Calculated properties

C10H7BrN2 (space group P2_1/c, No. 14) by r2SCAN+rVV10 => V_zz at the Br nucleus 72.3 ×10²¹ V/m², Br quadrupolar asymmetry parameter η_Q 0.11, magnitude of e²qQ/h at the Br site 539 MHz, highest NQR transition frequency for Br 270 MHz
Ra2LuMoO6 (space group Immm, No. 71) by r2SCAN+U => V_zz at the Ra nucleus -6.63 ×10²¹ V/m², Ra quadrupolar asymmetry parameter η_Q 0.31, V_zz at the Lu nucleus -3.97 ×10²¹ V/m², Lu quadrupolar asymmetry parameter η_Q 0.44, magnitude of e²qQ/h at the Lu site 335 MHz, highest NQR transition frequency for Lu 70.3 MHz